Simulation summary

According to r²SCAN+rVV10, the band of the antisymmetric Si-N stretch of NH2 bonded to two Si (one mode per cell) at the reacting site after the step N-MoCl4* + NH3 → N-MoCl3(NH2)* + HCl (earlier: MoCl5 binds at N-H and loses Cl as HCl; one surface proton had also moved) on (0001) face of beta-Si3N4 carrying 6.0 NH2 sites and 6.0 NH sites per nm² (A_cell = 1.5 nm²) (remark: not checked against measurements; the product may have lower forms; less sure, as it couples to atoms that were held) has an absolute IR intensity A per cell (E-field perpendicular to the surface) of 1.7 km/mol.

According to rev-vdW-DF2, the band of the antisymmetric Si-C stretch of CH3 bonded to Si (mixed with the rock of CH3 bonded to Si; 2 modes per cell) at the reacting site after the step O-H* + SiMe3(NMe2) → O-SiMe3* + HNMe2 on amorphous InGaZnO4 with a surface OH density of 6.9 nm⁻² (A_cell = 1.2 nm²) (remark: not checked against measurements; one small patch, and a learned potential made the glass; the product may have lower forms) has an absolute IR intensity A per cell (E-field perpendicular to the surface) of 1.7 km/mol.

According to r²SCAN+rVV10, the band of the symmetric Ru-O stretch of O bonded to three Ru (4 modes per cell) on Ru(0001)-(2×2)-O (hcp hollow, 1/4 ML) (A_cell = 1.0 nm²) (remark: not checked against measurements) has an absolute IR intensity A per cell (E-field perpendicular to the surface) of 14 km/mol.

At the rev-vdW-DF2 level, the band of the antisymmetric Si-Cl stretch of Cl bonded to Si (2 modes per cell) at the reacting site after the step O-SiMe3* + SiCl4 → O-SiCl3* + SiMe3Cl (earlier: SiMe3(NMe2) binds at O-H and loses NMe2 as HNMe2) on α-cristobalite SiO2(101) surface with 4.9 single silanol groups per nm² (A_cell = 1.6 nm²) (remark: not checked against measurements; the product may have lower forms) shows an absolute IR intensity A per cell (E-field perpendicular to the surface) of 0.2 km/mol.

According to PBEsol, the band of the antisymmetric C-H stretch of CH3 bonded to N (the higher in wavenumber of 2 such; 3 modes per cell) at the reacting site after the step N-H* + Hf(NEtMe)4 → N-Hf(NEtMe)3* + HNEtMe on Si(100)-(2×1):H,NH2 (one of each per dimer, NH2 at the same end of every dimer in a row) (A_cell = 1.2 nm²) (remark: not checked against measurements; the product may have lower forms) has an absolute IR intensity A per cell (E-field perpendicular to the surface) of 4.8 km/mol.

According to r²SCAN+rVV10, the band of the antisymmetric Mo-C stretch of CH2 bonded to three Mo (one mode per cell) at the reacting site after the step Me* → CH2* + H* (earlier: Me is adsorbed alone) on clean Mo(110) surface (A_cell = 1.1 nm²) (remark: not checked against measurements; the product may have lower forms) has an absolute IR intensity A per cell (E-field perpendicular to the surface) of 0.1 km/mol.

According to r²SCAN+rVV10, the band of the bend of OH bonded to two Hf (the 2nd highest in wavenumber of 7 such; one mode per cell) at the reacting site before the step O-H* + O-Hf(OH)3* → (O)2Hf(OH)2* + H2O (earlier: HfCl4 binds at O-H and loses Cl as HCl, then H2O replaces the grafted group's Cl with OH, releasing HCl (three times)) on hydroxylated monoclinic HfO2(-111) slab carrying 2.3 bridging and 2.3 terminal OH groups per square nanometer (A_cell = 1.3 nm²) (remark: not checked against measurements) has an absolute IR intensity A per cell (E-field perpendicular to the surface) of 23 km/mol.